Simulation summary

Calculations on recoil-free γ-ray resonance absorption by iridium-193 in HfTiMnIr (F-43m, No. 216) with r²SCAN yield an isomeric shift of iridium referred to Ir metal of 1.89 mm/s and an Ir quadrupole splitting of 0.00 mm/s.